non-crystalline InGaZnO$_4$ with 6.9 surface OH groups per square nanometer, reaction O-H* + Ru(EtCp)2 → O-Ru(EtCp)* + EtCpH (Ru(EtCp)2 = bis(ethylcyclopentadienyl)ruthenium) at a full inhibitor layer of butanethiol (bound by BuSH + OH* → C4H9S* + H2O; 5.2 per nm²), 1.16 nm² cell, gas at 10 Pa; transition-state theory on HSE06-D3(BJ)//r2SCAN+rVV10 (remark: not checked against measurements; from a constrained structure, not a true saddle; one patch of a glass that a learned potential made; the slab has a lower form; with estimated vibrations); log10 of the surface reaction rate constant relative to the adsorbed state, k in s⁻¹, T = 250 °C: -51.6
alpha-quartz SiO$_2$ in P3$_2$21, #154, O self-interstitial paired with Ge replacing Si, charge +2, spin 1, about C1 symmetry, nucleus: O with 1 Si at 1.64 Å and 1 Ge at 1.72 Å, 2.61 Å from the atom with the most spin; HSE06; ¹⁷O isotropic hyperfine coupling constant: -2.93 MHz; electron–nuclear dipolar coupling constant T for ¹⁷O (A∥ = A$_{iso}$ + 2T): -1.77 MHz; e²qQ/h for ¹⁷O: -6.50 MHz; quadrupolar asymmetry parameter η$_Q$: 0.45; Voronoi spin population of the atom: 0.016 electrons; net s-electron spin within the atom's projector augmented-wave sphere: 0.001 electrons